DFT results

Q: What does r²SCAN ΔSCF give for Pd at the Hf position (Pd_Hf) in monoclinic HfO₂ (charge 0, atom: Pd with 6 O at 1.96 to 2.16 Å, part of the defect) (remark: such values missed their lab check, which had only other elements; less sure, as charge may have moved towards the hole)?
A: The Pd 3d XPS chemical shift vs. Pd on the Hf site (q = -2) is 3.19 eV and the final-state relaxation contribution to the Pd 3d BE shift (reference: Pd on the Hf sublattice at charge -2) is -0.82 eV.